First-principles data

| Compound | Space group | Method | Average net Bader charge per Sc atom [e] | Average net Bader charge per Pd atom [e] | Average net Bader charge per Zn atom [e] |
|---|---|---|---|---|---|
| Sc5Pd4Zn | P4/mmm | DFT (r2SCAN) | 1.57 | -1.64 | -1.31 |